Calculated properties

crystal, case, functional, remark, avg. bond length (stretching bonds) [Å]
"SiO₂(101) (α-cristobalite, 4.9 single silanols/nm²)", "band of the Si-O stretch of OH bonded to Si (mixed with the motion of the slab's own bonds; the higher in wavenumber of 2 such; one mode per cell) at the reacting site after the step O-H* + SiMe2(NMe2)2 → O-SiMe(NMe2)2* + CH4, cell area 1.6 nm²", rev-vdW-DF2, the product may have lower forms, 1.632
"Si(100)-(2×1), with one H on each dimer atom", "band of the Si-H stretch of SiH bonded to three Si (3 modes per cell) at the reacting site before the step Si-H* + Si(nPr)Cl3 → Si-Si(nPr)Cl2* + HCl, 1.2 nm² cell", rev-vdW-DF2, -, 1.505